orthorhombic Ga₅Cu₆Ca₃ (space group No. 71) was studied in r2SCAN, where its interband contribution to ε_2 at 0.5 eV equals 107, its interband contribution to ε_2 at 0.75 eV equals 64, its interband contribution to ε_2 at 1 eV equals 44, its interband contribution to ε_2 at 1.25 eV equals 31, its interband contribution to ε_2 at 1.5 eV equals 20 and its interband contribution to ε_2 at 2 eV equals 14.

tetragonal Ga₅Zn₃Ca₂ (space group No. 115) was studied in r2SCAN, where its unscreened free-electron (Drude) plasma energy equals 5.46 eV, its smallest principal value of unscreened ħω_p equals 3.84 eV, its lowest plasmon frequency equals 13.19 eV, its localized surface plasmon resonance quality factor −ε_1/ε_2 at 633 nm equals 0.06, its α_s (opaque sample) equals 38 % and its T_lum (film thickness 10 nm) equals 16 %.

Ba3PtIn3Sn2 (space group P-62m) was studied in r2SCAN, where its ε′(633 nm) equals -3.2 and its absorptive part ε_2 of the complex permittivity for 633 nm light equals 18.

Within r2SCAN, cubic AlAgSc₂ (space group No. 225) is found to have a formation energy per atom of -0.37 eV/atom.

triclinic GaLaBa₂S₅ (space group No. 2) was studied in r2SCAN+rVV10, where its shear modulus G equals 20.7 GPa, its Young's modulus equals 52.9 GPa, its ν equals 0.28, its ρ equals 4.33 g/cc, its K equals 39.4 GPa and its Ranganathan–Ostoja-Starzewski anisotropy index equals 0.45.

Within r2SCAN, monoclinic Ga₃In₂Zn (space group No. 8) (remark: metallic, and in good metals electrons carry most of the heat) is found to have a B/G ratio of 3.71, a longitudinal speed of sound of 3.25 km/s, a v_t of 1.45 km/s, a Debye-averaged speed of sound of 1.63 km/s, a θ_D of 178 K and a minimum phonon thermal conductivity of 0.46 W m-1 K-1.

Within r2SCAN, Ba3Er4O9 (space group R32) is found to have a conduction-band density-of-states effective mass of 0.88 m₀, an effective density of states in the conduction band at 300 K of 2.1e+19 cm⁻³, a ΔE to next CB of 0.95 eV, a hole effective mass of 3.3 m₀, a m_h* (DOS) of 3.3 m₀ and an effective valence band density of states (300 K) of 1.5e+20 cm⁻³.

Within r2SCAN, monoclinic AmMnOTe₂ (space group No. 12) is found to have a magnitude of the spin contribution to the americium magnetic moment in the presence of SOC of 5.49 μB, a magnitude of the spin contribution to the tellurium magnetic moment in the presence of SOC of 0.13 μB and a spin contribution to the total magnetic moment with SOC of 9.98 μB per formula unit.

Within r2SCAN, tetragonal GaMnRh₂ (space group No. 123) is found to have a rhodium 4d density of states at the Fermi energy per eV per rhodium atom of 0.48, a manganese 3d density of states at the Fermi energy per eV per manganese atom of 0.31, a gallium 4s density of states at the Fermi energy per eV per gallium atom of 0.036 and a gallium 4p density of states at the Fermi energy per eV per gallium atom of 0.10.

Sr2MgIr4Sn3 (space group P-4m2) was studied in r2SCAN, where its CIE L* equals 78, its CIELAB a* equals 2, its yellowness (b*) equals 0.00 and its CIELAB chroma equals 2.

orthorhombic AlNi₂MgLa₈ (space group No. 44) was studied in r2SCAN, where its La 5d orbital occupancy per atom equals 2.3, its La 5d-band center vs. E_F (occupied states) equals -1.32 eV, its La 4f orbital occupancy per atom equals 0.1, its La 4f-band center vs. E_F (occupied states) equals -1.11 eV, its Ni 3d orbital occupancy per atom equals 8.8 and its Ni 3d-band center vs. E_F (occupied states) equals -2.10 eV.

triclinic In₂Au₅Ge (space group No. 1) was studied in r2SCAN, where its ε′(633 nm) equals -23 and its absorptive part ε_2 of the complex permittivity for 633 nm light equals 20.

Within r2SCAN+rVV10, monoclinic C₁₅H₁₂O₂ (space group No. 4) is found to have a C46 of 0.1 GPa.

monoclinic PtRh₃La₆ (space group No. 11) was studied in r2SCAN, where its density of states at the Fermi energy including spin-orbit interaction equals 0.73 per eV per atom and its atomization energy per atom with SOC equals 5.17 eV/atom.

orthorhombic PtRu₅Sc₆ (space group No. 65) was studied in r2SCAN (remark: metallic, and in good metals electrons carry most of the heat), where its B/G ratio equals 2.35, its longitudinal speed of sound equals 5.43 km/s, its v_t equals 2.83 km/s, its Debye-averaged speed of sound equals 3.17 km/s, its θ_D equals 371 K and its minimum phonon thermal conductivity equals 0.96 W m-1 K-1.

Within r2SCAN, orthorhombic CuTiB (space group No. 63) is found to have an EFG V_zz (Ti) of -1.48 ×10²¹ V/m², a titanium electric field gradient (EFG) asymmetry parameter of 1, an absolute value of the nuclear quadrupole coupling constant of titanium of 8.83 MHz, a highest Ti NQR frequency of 1.69 MHz, an EFG V_zz (Cu) of -0.52 ×10²¹ V/m² and a copper electric field gradient (EFG) asymmetry parameter of 0.88.